beta-NaFeO2-type magnesium silicon nitride, ε_[001] = +0.8%, uniaxial by mBJ -> m_e* 0.39 m0
LaAgSeTe (#166) by BLYP -> m_e* 0.46 m0
CuCN (P6mm), on the lattice of AuCN by rev-vdW-DF2 -> m_e* 0.42 m0
CS2 (carbon disulphide) (#64) by rVV10 (remark: doubtful) -> m_e* 0.92 m0
C2H7N3O2 (#2), pressure: 3 GPa by r2SCAN+D3(BJ) -> m_e* 2.84 m0
Y2O2Te (yttrium oxytelluride) (#139), -1% (110) biaxial strain by hybrid DFT (HSE06) (remark: doubtful) -> m_e* 1.41 m0
Fr4K2ICl5 (P-3m1), at 4 GPa by DFT (r2SCAN) -> m_e* 0.42 m0
SrZnO2 (strontium zincate) (#166), (10-10) in-plane biaxial strain of +2%, no out-of-plane cell relaxation by hybrid DFT (HSE06) -> m_e* 0.51 m0
C4Cl3CoO4Ge (#146), cell parameters taken from C4Cl3CoO4Sn by HSE06+D3 -> m_e* 2.87 m0
AlSbSiS (#156) by r2SCAN+D3(BJ) -> m_e* 0.48 m0
CaTaNO2 (#74) by hybrid DFT (HSE06) -> m_e* 0.30 m0
CaPb2Te3 (#71), ε_[010] = -1%, uniaxial by BLYP -> m_e* 0.17 m0